According to hybrid DFT (HSE06), Zn3Cd3SeTe5 [P3m1, #156] (under uniaxial strain of +3% in the [0001] direction, other dimensions fixed) has a mean nearest-neighbour distance of 2.717 Å, a minimum first-shell coordination distance d_min of Zn of 2.515 Å and a distance from Zn to its farthest first-shell neighbor of 2.720 Å.
At the DFT-PBEsol level, AlGa2BN4 [P-42m, #111] shows a polycrystalline shear wave velocity of 5.267 km s⁻¹ and a θD from elastic constants of 819.0 K.